First-principles data

* HfNb3O8 (space group Immm), -1% biaxial strain in the (001) plane: GGA-PBE longest O bond length in the first coordination shell 2.112 angstrom, ε<sub>zz</sub> (z normal to the (001) plane) 0.515 %
* monoclinic WO3 (space group P21/c), +1% biaxial strain in the (001) plane: GGA-PBEsol longest O bond length in the first coordination shell 2.059 angstrom, ε<sub>zz</sub> (z normal to the (001) plane) -0.633 %